amorphous In-Ga-Zn oxide (In:Ga:Zn = 1:3:2), H atom (of a hydroxyl; nearest O at 0.969 and 2.21 Å; its O has Ga at 1.87 Å (which has 5 O)) at interstitial H (charge -1; as a hydroxyl; nearest metals Ga at 2.4 Å, Zn at 2.6 Å, In at 3.0 Å, Ga at 3.1 Å and Zn at 3.3 Å) / HSE06 on r2SCAN geometries (remark: such values missed their lab check, which had only other elements; a learned potential made the glass; metals trap two of the electrons, and in HSE06 such forms are almost never as stable as charge +1; includes a lasting rearrangement of the glass) / quadrupole coupling C_Q of ²H: 0.290 MHz / field-gradient asymmetry η: 0.09
bare (001) surface of C54-TiSi2, O atom (bonded to H and C, and to Ti of the surface) of intact adsorbed CF3COOH, coverage 0.64 per nm² / r2SCAN ΔSCF on r2SCAN+rVV10 geometries (remark: its lab check passed, but had no case like this; the thin slab distorts; the surface is metastable, as it has a lower form) / core-level O 1s binding energy (from the Fermi level, calibrated to one measured line): 534.25 eV
diamond-cubic Ge in Fd-3m, Te on Ge's site, with the pure elements as reservoirs / DFT-HSE06 (remark: an unsure finite-size correction; not checked against measurements) / formation energy with Fermi level in mid gap: 1.72 eV / most stable charge with Fermi level in mid gap: 2 e / formation energy with Fermi level at valence band top (charge +2): 0.96 eV / formation energy with Fermi level at valence band top (charge +1): 1.50 eV
Cu(111) with 1.1 Br per nm² on its terrace, etch step *CuBr + *Br → CuBr2(g) (the Cu is an adatom, and takes Br from the terrace), 0.88 nm² cell / RPBE//r2SCAN+rVV10 (remark: not checked against measurements; a higher saddle may lie on the way; the open-shell product is less sure) / overall barrier (largest rise from any state to a later one, desorption included): 1.80 eV
α-AlF3(01-12) decorated with a single added AlF3 unit, ligand transfer F* + AlCl(CH3)2 → CH3* + AlFCl(CH3), which hands CH3 to the added Al atom (originally bonded to 5 F), 1.92 nm² cell / r2SCAN+rVV10 (remark: this method missed its lab check on barriers; a higher saddle may lie on the way; the barrier may be largely the molecule's release from another site) / activation barrier (from the adsorbed state): 1.92 eV / transition-state energy (relative to the separated reactants): -0.35 eV / reverse barrier (from the adsorbed products): 0.12 eV / overall barrier (largest rise from any state to a later one, desorption included): 2.12 eV
H-H bond scission in adsorbed H2 to give 2 H* on Ir(111) precovered by 9.7 O nm⁻², 1.03 nm² cell / harmonic transition-state theory on rev-vdW-DF2 (remark: this method missed its lab check on clean surfaces' barriers; the layer rearranges into a higher form than its reference, and a lower one may exist; the barrier may be too high, as the path starts above the reactants' lowest state; a stray imaginary mode, so a lower structure may lie near; the search may have missed a lower arrangement of the layer; DFT didn't follow the whole path) / log10 of the backward rate constant in s⁻¹ (300 °C, per site at unit coverages): 11.4
product complex of the gas-phase silylation Co(tmeda)Cl2 + SiH4 → Co(tmeda)(SiH3)Cl + HCl, quartet; tmeda: tetramethylethylenediamine / PBE0-D3(BJ)//ωB97X-D3(BJ) (remark: not checked against measurements) / enthalpy at 298 K relative to the separated reactants: 104.2 kJ/mol
tetragonal HfO2 in P42/nmc with Gd at 6.25% and Sc at 6.25% of the cation sites and O vacancies at 3.12% of the O sites for charge neutrality, stress-free, one quasi-random Hf28Gd2Sc2O62 cell / r2SCAN+rVV10 (remark: the tetragonal cell is distorted, and is tetragonal only on average) / mean Born effective charge of Gd: 4.02 e / mean Born effective charge of Hf: 5.18 e / mean Born effective charge of Sc: 3.88 e / mean Born effective charge of O: -2.60 e
gas-phase reaction LaCl2(NHMe) → LaCl2 + NHMe / CCSD(T)//PBE0-D3(BJ) (remark: not checked against measurements) / bond dissociation enthalpy at 298 K: 384.0 kJ/mol
perovskite SrTiO3/SrHfO3 (111) superlattice, 1 and 3 cation planes in turn, stress-free, space group P21/c / r2SCAN+rVV10 (remark: not checked against measurements) / largest displacement of O from its ideal site: 0.41 Å
ordered Hf0.5Zr0.5O2 in Pc, hydrogen–fluorine defect pair (H_i–F_O), polar orthorhombic phase, Hf and Zr in alternate (001) planes, charge -2, on the O site with 2 Zr at 2.04 to 2.16 Å and 1 Hf at 2.13 Å, atom: Zr with 1 H at 1.92 Å, 6 O at 2.16 to 2.88 Å and 1 F at 2.24 Å, 1.9 Å from the defect / PBEsol ΔSCF on r2SCAN geometries (remark: such values missed their lab check, which had only other elements) / core-level Zr 3d binding-energy shift (relative to the perfect crystal): -1.72 eV
clean Si(001)-(2×1), reaction Ge2H6(g) → Ge2H5* + H* (dissociative adsorption; Ge2H5 goes to the Ge atom and H to the Si atom) at neighbouring atoms of two dimers in one row (bare Si and bare Ge), 2.36 nm² cell / RPBE//r2SCAN+rVV10 (remark: not checked against measurements) / adsorption energy before reaction (negative if bound): 0.08 eV / reaction energy (from the separated reactants to the product): -1.23 eV